SrCr(AsO4)2 [C2/m] / r2SCAN+U / net magnetic moment 0.00 μB per atom